DFT results

Within PBE0@PBE, the (111) surface plane of cubic Mg3P2 (magnesium phosphide) [Pn-3m] (slab thickness = 3.5 Å) is found to have a computed Eg^dir of 2.764 eV. Measurements on bulk Mg3P2 (Ia-3) find a band gap of 1.6 eV (approximate value).

A neutral missing O atom (v_O) (site 2 of 2) in tetragonal LaNb2O8Sc [I-4] (relative to the pure elements, supercell of 24 atoms) was studied in GGA-PBE, where its defect formation energy equals 5.4 eV.

orthorhombic AsGa3P2 [Cmc21] was studied in GGA-PBEsol, where its lattice parameter a equals 3.885 Å, its b lattice parameter equals 20.17 Å, its length of lattice vector c equals 6.397 Å, its density ρ equals 4.585 g/cm^3, its mean nearest-neighbour (NN) spacing equals 2.366 Å and its shortest interatomic distance d_min equals 2.352 Å.

Within SCAN, the (010) surface plane of monoclinic CdV2O6 (cadmium metavanadate) [C2/m] (slab thickness = 7.2 Å) is found to have an ionisation energy of 7.8 eV.

triclinic Al8As10GaIn [P1] was studied in GGA-PBE, where its lattice parameter a equals 4.094 Å, its b lattice parameter equals 10.81 Å and its length of lattice vector c equals 11.54 Å.

rhombohedral AlN4ScY2 [R3m] was studied in GGA-PBEsol, where its lattice parameter a equals 3.250 Å, its length of lattice vector c equals 31.52 Å, its density ρ equals 5.284 g/cm^3, its mean nearest-neighbour (NN) spacing equals 2.268 Å and its shortest interatomic distance d_min equals 2.174 Å.

orthorhombic Mo2O12TeW [Imm2] was studied in GGA-PBE (remark: doubtful: it includes the strain energy of another functional's geometry), where its excess enthalpy over a mechanical mixture of Imma WMoO6 and Imma TeMoO6 equals -2.741 meV/atom.

Ge substituting for Al in CdInAlO4 [R3m] (1 in 4) was studied in vdW-DF2 (remark: doubtful: it includes the strain energy of another functional's geometry), where its substitution energy equals 5.0 eV.

Within SevenNet-l3i5 (machine-learned potential), a P-on-Si substitution (P_Si) (site 3 of 3) in rhombohedral CSi7 [R3] (1 out of 28) is found to have a substitution energy of -0.2 eV.

Within GGA-PBE, Ge substituting for Sb in LiZnSb [Pmmn] (under +0.5% of biaxial strain in the (100) plane, 25% Ge) is found to have a density of states N(E) averaged over approximately EF ± 0.4 eV of 0.209 states/eV per atom.

The (001) surface of B20 NiSi [P213] (6.7 Å film) was studied in vdW-DF-C09 (remark: doubtful: it includes the strain energy of another functional's geometry), where its surface energy γ equals 1.4 J/m2.

An Ag-on-Pd substitution (Ag_Pd) in trigonal C4Cs4PdPt [P-3m1] (1 out of 4) was studied in GGA-PBE, where its lattice parameter a equals 5.776 Å, its length of lattice vector c equals 10.56 Å, its ⟨dNN⟩ (dopant site, 2-fold coordination) equals 2.029 Å and its relative change in mean atomic volume equals 0.909 %.

The (100) surface plane of monoclinic O2STeZr2 [P21] (slab thickness = 17.4 Å) was studied in DFT-LDA, where its electron affinity equals 4.6 eV.

The (11-20) surface of CSi3 [R3m] (4.9 Å film) was studied in GGA-PBEsol, where its mean nearest-neighbour (NN) spacing equals 1.978 Å, its geometric slab thickness excluding atomic radii equals 4.491 Å and its shortest interatomic distance d_min equals 1.807 Å.

Within GGA-PBEsol, the (100) surface plane of monoclinic AlN3Nb2 [C2/m] (slab thickness = 14.0 Å) is found to have a computed band gap of 0.0 eV.

Within rev-vdW-DF2, the (11-20) surface plane of rhombohedral C2SiW [R3m] (slab thickness = 4.6 Å) is found to have a density of states N(E) averaged over approximately EF ± 0.2 eV of 0.431 states/eV per atom.